Computed values

DFT-r2SCAN gives UNiSi (Pnma) a resistivity × MFP, worst axis of 57.8 ×10⁻¹⁶ Ω m².
DFT-r2SCAN predicts that the yttrium aluminum silicide Y5AlSi2 (I4/mcm, no. 140) has a resistivity × MFP, worst axis of 66.8 ×10⁻¹⁶ Ω m².
DFT-r2SCAN predicts that Y8PtAu2 (C2/m) has a resistivity × MFP, worst axis of 59.5 ×10⁻¹⁶ Ω m².
DFT-r2SCAN gives intermetallic BaSr2Mg (P4mm, no. 99) a resistivity × MFP, worst axis of 91.6 ×10⁻¹⁶ Ω m² and a degree of spin polarization of the current of 8 %.
DFT-r2SCAN predicts that intermetallic Ti2CoAl (I4/mmm, no. 139) has a resistivity × MFP, worst axis of 31.9 ×10⁻¹⁶ Ω m² and a degree of spin polarization of the current of 27 %.
DFT-r2SCAN gives intermetallic LaY (P63/mmc, no. 194) a resistivity × MFP, worst axis of 20.8 ×10⁻¹⁶ Ω m².
DFT-r2SCAN gives Ti8C5 (R-3m) a resistivity × MFP, worst axis of 209 ×10⁻¹⁶ Ω m².
DFT-r2SCAN gives the lanthanum palladium germanide La3PdGe3 (Imm2, no. 44) a resistivity × MFP, worst axis of 368 ×10⁻¹⁶ Ω m².